Calculated properties

* wurtzite GaN, Ga_{N}, spin state with total moment 0 μB for defect charge +4 and 1 μB for defect charge +3: r²SCAN (remark: one charge is never the lowest (negative U); such energies were too low in their lab check) vertical emission energy for recombination of a conduction band electron with the defect in charge state +4 1.29 eV, optical ionization energy (vertical) for hole detrapping from charge +4 1.07 eV
* clean TiN(100), reaction Ru(EtCp)(dmpd) → Ru(dmpd)* + EtCp* (Ru(EtCp)(dmpd) = (2,4-dimethylpentadienyl)(ethylcyclopentadienyl)ruthenium) at a full inhibitor layer of trimethoxy(propyl)silane (bound by Si(nPr)(OMe)3 → SiC5H13O2* + CH3O*; 1.7 per nm²), surface cell area 1.78 nm², p = 10 Pa: transition-state theory on r²SCAN+rVV10 (remark: not checked against measurements; a product has no bond to the surface, and might desorb; a spectator ligand has slipped on or left its metal; from a constrained structure, not a true saddle; its electronic state is in doubt; the product can fall back, so it assumes a further step that takes 1 s; with estimated vibrations) log10 of the site-normalised net rate (s⁻¹) at 150 °C, parallel reactions not considered -31.7, log10 of the site-normalised net rate (s⁻¹) at 250 °C, parallel reactions not considered -26.3, log10 of the site-normalised net rate (s⁻¹) at 350 °C, parallel reactions not considered -24.2